With the Bethe-Salpeter equation (on r2SCAN's bands), we obtain for monoclinic Y4Ga2O9 (#14) a BSE binding energy of the lowest singlet exciton of 0.462 eV, an energy of the lowest singlet exciton relative to the lowest triplet of 65.0 meV, a f_osc (first bright exciton, optimal polarization) of 1.6 per nm³, a first bright exciton's total oscillator strength of 0.55 per nm³, an energy spacing from the lowest singlet exciton (S1) to the first nondark one of 0.000 meV and an E(first bright exciton) − E(S1) of 0.000 meV.